DFT results

Q: What does r²SCAN give for an ordered alloy with Al on 1 of 16 W sites in W in Im-3m (neutral W15Al cell of symmetry Pm-3m) (remark: good to about 1 Å³)?
A: The (V_alloy − V_host) per Al atom is -1.8 Å^3.